Computed values

Within rev-vdW-DF2, SnPt2MoS8 (P2/m) is found to have an electronic DOS in a window of about ±0.4 eV centered on the Fermi energy of 0.319 states/eV per atom.
Within N12-SX, LaPd3Ni2 (P6/mmm) is found to have an electronic DOS in a window of about ±0.2 eV centered on the Fermi energy of 0.432 states/eV per atom.
NiTlSe (C2/m) was studied in PBEsol+DMFT, where its largest local d moment surviving at long times in the paramagnet equals 0.099 Bohr magnetons, its largest instantaneous d-shell magnetic moment equals 0.997 Bohr magnetons and its m*/m_band equals 1.271.
Ir5Al (P4/mmm) was studied in DFT-r2SCAN, where its electronic DOS in a window of about ±0.2 eV centered on the Fermi energy equals 1.032 states/eV per atom.